DFT results

intact Si–Si bond close to the Si₄O₅N₂/Si(001) interface, 1.0 Å into the Si from interface 1, total charge 0, reaction: Si-Si + H2O → Si-OH + H-Si by RPBE (remark: one path at one site in one model; not checked against measurements) → forward barrier 2.12 eV, reverse barrier 1.66 eV, reaction energy (final less initial state) 0.46 eV
a rearranged form of amorphous Al2O3 with OH, after replacing 0.9 OH per nm² by Cl, 1.11 nm² cell by HSE06//r2SCAN+rVV10 (remark: one patch of a glass that a learned potential made) → shift of the vacuum level from the unmodified surface (against the potential deep in the slab) 0.31 eV
clean Pt(111) surface, reaction MoO2Cl2 → MoO2Cl* + Cl* at a full inhibitor layer of (dimethylamino)trimethylsilane (bound by SiMe3(NMe2) → SiC5H14N* + ½ H2; 1.8 per nm²), 1.67 nm² cell by optB88-vdW//r2SCAN+rVV10 (remark: not checked against measurements) → transition-state energy (relative to the separated reactants) -0.78 eV, shift of the transition-state energy by the inhibitor (inhibited less uninhibited surface, each at its best site) 0.32 eV, reaction energy (from the separated reactants to the adsorbed products) -0.86 eV
one Co atom on a free-standing octahedral (1T) HfS₂ monolayer missing one S atom from its upper face by HSE06+rVV10 on r2SCAN+rVV10 geometries (remark: not checked against measurements) → barrier to pass through the sheet from where it lands (from above) 1.81 eV, barrier to pass through the sheet from where it lands (from below) 1.72 eV